At the PBEsol on rescaled r2SCAN geometries (VASP) level, Si on Sb's site at the intrinsic stacking fault on (111) in AlSb (space group F-43m) (charge -1, relative to its site in the bulk on the polar fault's lower-energy side) (remark: not checked against measurements; uncertain by about 0.005 eV from the potential step across the fault) shows an E_site (hexagonal stacking, 0.5 Å from the fault midplane toward the anion face) of 0.032 eV, a relative energy of the site with local hexagonal stacking 3.1 Å from the fault midplane on the cation-face side of 0.024 eV and an E_site (cubic stacking, 4.0 Å from the fault midplane toward the anion face) of 0.009 eV.

At the r2SCAN level, the O-site F dopant in amorphous InGaZnO (In/Ga/Zn = 10/1/1) (defect charge +1, fluoride anion with In–F bonds of 2.22 Å, 2.26 Å and 2.35 Å) (remark: a learned potential made the glass) shows a harmonic frequency of the defect's highest localized mode with the host clamped of 322 cm^-1 and a Bader charge of that F of -0.80 e.

At the r2SCAN level, Mgᵢ migration in wurtzite aluminium nitride (space group P6₃mc) (path: the lowest for long-range travel within one plane, charge +2) (remark: a rival form or path lies close; not checked against measurements) shows a lowest principal component of the activation elastic dipole tensor, transition state minus the orientation average of the ground state (positive if the crystal expands) of -1.0 eV, a second-largest eigenvalue of the migration dipole tensor P_sad − ⟨P_gs⟩, ground state averaged over its orientations, positive sign for dilation of 1.0 eV and a largest principal value of the saddle-point elastic dipole tensor relative to the orientationally averaged ground-state dipole tensor (positive for lattice expansion) of 5.5 eV.

At the r2SCAN level, Al on Zn's site next to a vacancy of O in InGaZnO4 (space group P2/m) (with its cations ordered, on the O site with 2 Ga + 2 Zn neighbours at a mean 2.03 Å, net spin 1 μB at charge +2 and 0 μB at charge +1, in a metastable form at charge +2) (remark: one charge is never the lowest (negative U); the pair isn't bound at some charges; such barriers missed their lab check, and real ones can be far lower) shows a Marcus-theory energy barrier to electron capture, initial charge +2 of 0.00 eV, a classical hole-capture energy barrier from the crossing of the configuration-coordinate curves, initial charge +1 of 0.06 eV and an E_b (Marcus), hole capture, q = +1 of 0.04 eV.